Computed values

Calculations on Ta$_{3}$MoC$_{2}$ (P3m1) with GGA-PBEsol yield a resistivity times mean free path, ρλ (in the basal plane) of 17.56 10⁻¹⁶ Ω m², a resistivity times mean free path, ρλ (along c) of 15.73 10⁻¹⁶ Ω m², a Poisson's ratio (Hill average) of 0.273, a longitudinal speed of sound in a polycrystal of 5.829 km/s, a transverse speed of sound in a polycrystal of 3.259 km/s and an elastic Debye temperature of 456.3 K.